First-principles data

When the etch step (*O)4Si + H2O(g) → (*O)3Si(OH) + *OH (H2O breaking the Si-O back bond) on bare α-quartz SiO2(0001), closed by siloxane bridges (1.44 nm² surface cell) is calculated with r²SCAN+rVV10 (remark: one edge is a state of the slab's back), the HOMO level of the slab before the etch step (E_vac = 0) is -8.78 eV and the slab LUMO energy vs. vacuum before the reaction step is -2.26 eV.